Computed values

With r2SCAN meta-GGA, we obtain for SrAgZn [Pnma] a density of states at the Fermi level of 0.56 per eV per atom.